First-principles data

With rev-vdW-DF2, we obtain for (CH3)3CNH2 adsorbed on Mo(110) precovered with 2.3 (EtCp) per nm² (1.75 nm² cell) a nearest surface Mo distance from adsorbate N of 2.41 Å, a maximum C-C bond length within the adsorbate of 1.54 Å and an adsorbate C–N bond length of 1.52 Å.